Task: estimate the v2-sregTM result for neutral V_S in Ag1 S2 (Pa-3, No. 205) (supercell of 24 atoms).
Answer: density of states within about 0.4 eV of the Fermi energy 0.489 states/eV per atom

Task: estimate the hybrid DFT (HSE06) result for neutral Cu_Co in Al6 Co1 Cu2 Ir1 (P3m1, No. 156) (supercell of 40 atoms).
Answer: density of states within about 0.4 eV of the Fermi energy 0.186 states/eV per atom